| Crystal | Case | Theory | Remark | Result |
|---|---|---|---|---|
| 1T-TiS2 monolayer, free-standing, with adjacent upper-face and lower-face S vacancies at minimum separation and one Sr atom | adatom at its binding site | r²SCAN+rVV10 | this method missed its lab check | distance from the sheet's mid-plane 2.39 Å |
| isolated Ne atom on a freestanding graphene monolayer with a single C vacancy defect | translocation transition state | r²SCAN+rVV10 | a lower path may be missing | distance from the sheet's mid-plane 0.29 Å; lateral distance from the defect's centre 0.24 Å; Bader charge of Ne -0.01 e; shortest distance from the guest Ne to the sheet's C 1.79 Å; widening of the opening (mean in-plane move of the nearest atoms away from the guest) 0.49 Å; largest displacement of an atom of the sheet 1.22 Å |
| 1T-PtSe2 monolayer, free-standing, with adjacent upper-face and lower-face Se vacancies at minimum separation and one Cd atom | adatom at its binding site | r²SCAN+rVV10 | this method missed its lab check | distance from the sheet's mid-plane 1.45 Å |
| single V atom on freestanding pristine monolayer 1T-TiS2 | saddle-point geometry for through-sheet diffusion | r²SCAN+rVV10 | - | distance from the sheet's mid-plane 0.26 Å |
| one Cd atom on free-standing monolayer 1H-MoSe2 with two Se vacancies, one in each face and as close as they can be | where it lands | r²SCAN+rVV10 | this method missed its lab check | distance from the sheet's mid-plane 2.57 Å |
| one Sc adatom on free-standing monolayer h-BN with a tetravacancy (one N and its three neighbours removed) with O substituted at all 6 rim sites | saddle-point geometry for through-sheet diffusion | r²SCAN+rVV10 | - | distance from the sheet's mid-plane 0.01 Å; Bader charge of Sc 0.82 e; Hirshfeld moment of Sc 1.24 μB; net spin moment 1 μB; shortest Sc-O distance 2.33 Å; shortest Sc-B distance 2.71 Å |
| single Sr adatom on suspended single-layer 1H-MoS2 in which one vertical S pair is replaced by O | saddle-point geometry for through-sheet diffusion | r²SCAN+rVV10 | - | distance from the sheet's mid-plane 0.00 Å; Bader charge of Sr 1.29 e; Hirshfeld moment of Sr 0.00 μB; net spin moment 0.0 μB; shortest Sr-O distance 2.20 Å; shortest Sr-Mo distance 2.39 Å |
| one P atom on free-standing monolayer h-BN with a six-atom pore (one ring) whose 6 edge atoms are each terminated by one H | where it comes down on the surface | r²SCAN+rVV10 | - | distance from the sheet's mid-plane 1.94 Å; Bader charge of P 0.15 e; magnetic moment in the PAW sphere of P 0.40 μB; shortest distance from the guest P to the sheet's N 1.89 Å; shortest distance from the guest P to the sheet's B 1.98 Å; largest displacement of an atom of the sheet 0.69 Å |
| one Si atom on free-standing graphene with a six-atom hole (one ring) whose 6 rim atoms are replaced by O | at its deepest site | r²SCAN+rVV10 | bonds of the sheet break open | distance from the sheet's mid-plane 1.19 Å; Bader charge of Si 1.52 e; magnetic moment in the PAW sphere of Si 0.00 μB; shortest distance from the guest Si to the sheet's O 1.65 Å; shortest distance from the guest Si to the sheet's C 1.88 Å; largest displacement of an atom of the sheet 1.93 Å |
| one Ca atom on free-standing monolayer 1H-MoSe2 with a vacancy of one Mo and all its six Se neighbours | where it lands | r²SCAN+rVV10 | this method missed its lab check | distance from the sheet's mid-plane 1.44 Å |
| one Re atom on free-standing pristine monolayer 1T-ZrS2 | at its deepest site | r²SCAN+rVV10 | - | distance from the sheet's mid-plane 0.99 Å; Bader charge of Re 0.46 e; Hirshfeld moment of Re 0.44 μB; net spin moment 1 μB; shortest Re-S distance 2.33 Å; shortest Re-Zr distance 2.56 Å |
| one Pb atom on a free-standing 1H-NbS2 monolayer with a top-bottom S vacancy pair at the closest possible separation | saddle-point geometry for through-sheet diffusion | rev-vdW-DF2 | - | distance from the sheet's mid-plane 0.17 Å; Bader charge of Pb 0.09 e; Hirshfeld moment of Pb 0.00 μB; net spin moment 0.0 μB; shortest Pb-Nb distance 2.77 Å; deformation energy of the sheet 2.51 eV |
| Nb adatom on free-standing 1L 1H-MoTe2 with one V_Mo point defect | at its most stable site | r²SCAN+rVV10 | - | distance from the sheet's mid-plane 0.00 Å; Bader charge of Nb 1.21 e; Hirshfeld moment of Nb 0.08 μB; net spin moment 1 μB; shortest Nb-Te distance 2.76 Å |